First-principles data

With r²SCAN, we obtain for TiMnRh2 in P4/mmm a wavelength (dip in reflectance) of 560 nm and a reflectance (dip in reflectance) of 50 %.
Calculations on BiCoPaO5 in C2/c with r²SCAN+U yield a Neel temperature of 3.4 K, a mean field temperature of 6.7 K, a Curie Weiss temperature of -2.6 K, a magnon bandwidth of 1.5 meV, a fastest magnon speed of 0.57 km/s and a slowest magnon speed of 0.18 km/s.
With r²SCAN, we obtain for ordered Cs0.5Rb0.5GdO2 in P-6m2 a distance to the next valence band of its spin of 0.00 eV.
Calculations on SrMgNiGe2 in I-4m2 with r²SCAN yield a quadrupole coupling size (Mg) of 0.946 MHz, a highest NQR line (Mg) of 0.284 MHz, a field gradient Vzz (Ni) of 1.69 ×10²¹ V/m², a field gradient's asymmetry (Ni) of 0.00, a quadrupole coupling size (Ni) of 6.63 MHz and a highest NQR line (Ni) of 3.31 MHz.
Calculations on Bi2OS2 in C2/m with r²SCAN shifted to the HSE06 gap+SOC yield a refractive index at long wavelengths of 3.05, an electronic permittivity of 9.29, a refractive index at 589 nm of 3.54, a birefringence at long wavelengths of 0.238, a birefringence at 589 nm of 0.448 and an onset of direct absorption at 1 per μm of 1.73 eV.
With r²SCAN, we obtain for ordered Mg2IrGe0.5Si0.5 in P-6m2 a plasma frequency of 5.12 eV, a rms Fermi velocity of 9.07 ×10⁵ m/s, a resistivity times mean free path of 18.4 ×10⁻¹⁶ Ω m², a lowest plasma frequency of 0.98 eV, a highest plasma frequency of 6.23 eV and a resistivity times mean free path along best axis of 12.6 ×10⁻¹⁶ Ω m².
With r²SCAN, we obtain for CuMgP2O7 in P-1 an elastic constant (C11) of 212 GPa, an elastic constant (C12) of 58.9 GPa, an elastic constant (C13) of 31.4 GPa, an elastic constant (C22) of 230 GPa, an elastic constant (C23) of 22.5 GPa and an elastic constant (C33) of 84.3 GPa.
With r²SCAN, we obtain for La3Zn2Ga in P4/mmm an interband ε2 (3 eV) of 8.8 and an interband ε2 (5 eV) of 6.0.
With r²SCAN+rVV10, we obtain for K3RaI4 in P63/mmc an electrons outside the atoms per formula unit of 0.09.
Calculations on Ruddlesden-Popper Ba2PbO4 with r²SCAN yield an electron mass (in the ab plane) of 0.50 m_e and an electron mass (along c) of 0.44 m_e.
Calculations on Cs3B3O4(OH)4·2H2O in Cmc21 with r²SCAN yield an energy above hull of 0.0 meV/atom, a cohesive energy of 4.60 eV/atom and a density of 3.49 g/cm³.
With r²SCAN+rVV10 shifted to the HSE06 gap, we obtain for Rb3TaPo3Se in R3m a refractive index at long wavelengths of 2.37, an electronic permittivity of 5.61, a refractive index at 589 nm of 2.86, a birefringence at long wavelengths of 0.153, a birefringence at 589 nm of 0.426 and an onset of direct absorption at 1 per μm of 1.83 eV.